Simulation summary

At the r2SCAN+rVV10 level, Be4TeSe3 [P-43m] shows a shear modulus of 53 GPa and a Young's modulus (Y) of 128 GPa. At the DFT (r2SCAN) level, Na2TaWO6 [R-3] shows a shear modulus of 90 GPa and a Young's modulus (Y) of 224 GPa.